rev-vdW-DF2 run on O3 adsorbed on Ir(211) precovered with 9.1 O per nm², 1.09 nm² cell (remark: the layer rearranges into a higher form than its reference, and a lower one may exist; an adsorbed state may be short-lived; it may split as it lands; the layer has a lower arrangement that the search missed; the search may have missed a lower arrangement of the layer) finished: shortest O–Ir bond length between adsorbate and surface = 1.93 Å, maximum O–O bond distance in the adsorbate = 1.52 Å